DFT results

1. gallium-I(010) surface, 7.6 Å film: LDA (remark: doubtful: it includes the strain energy of another functional's geometry) surface energy γ 1.05 J m⁻² [measured: Ga (Cmce): mean surface energy = 0.77 J/m² (293 K)]